Simulation summary

compound  case  method  remark  ΔE relative to the polar phase [meV per 5-atom cell]
α-In2Se3-structured AlInSe2Te monolayer ordered Se-Al-Te-In-Se from its bottom face  polar form = the one with the fourfold metal at the bottom, this one polar too but AbBaC-stacked, with the cell kept at the polar form's  r2SCAN+rVV10  not checked against measurements  -17.43
Ga2SeTe2 quintuple layer of α-In2Se3 type (Te-Ga-Te-Ga-Se from the top)  the polar form is the one with its fourfold metal below, in a form with one fourfold metal, as in the polar form, but sheared, on its own relaxed lattice  DFT-PBEsol  not checked against measurements; rough, as the gap is nearly or fully closed; the gap closes away from the polar form, so it's sensitive to the k-mesh  -2.91